Simulation summary

compound & symmetry & system & functional & WF [eV] \\
\hline
orthorhombic Sr$_3$La$_4$Ge$_{13}$ & Cmcm & (010) surface plane & GGA-PBEsol & 2.17 \\